Calculated properties

LaTiGe3 (space group P63/mmc), r2SCAN-relaxed structure by LAK + Boltzmann transport with a constant mean free path (remark: not checked against measurements) => transverse orbital magnetoresistance Δρ/ρ (averaged over three axes, with field times mean free path at 100 T nm) 2.2 %, transverse orbital magnetoresistance Δρ/ρ (averaged over three axes, with field times mean free path at 1000 T nm) 43 %, longitudinal orbital magnetoresistance Δρ/ρ (averaged over three axes, with field times mean free path at 100 T nm) 1.4 %, longitudinal orbital magnetoresistance Δρ/ρ (averaged over three axes, with field times mean free path at 1000 T nm) 20 %